bare Cu(111) surface, surface Cu atom (bonded to 9 Cu, and to Sb of the adsorbate; level with the adsorbate-free surface's top heavy atom; one of 3 alike) beside reacted SbI3 (split into Sb (on Cu) and 3 × I (on Cu)), surface concentration Γ = 1.14 nm⁻² by RPBE ΔSCF on r2SCAN+rVV10 geometries (remark: its lab check passed, but had no case like this; other products may be lower) → Cu 2p3/2 binding energy (referenced to the Fermi level, calibrated to one measured line) 932.90 eV, XPS chemical shift of Cu 2p3/2 from the substrate component 0.08 eV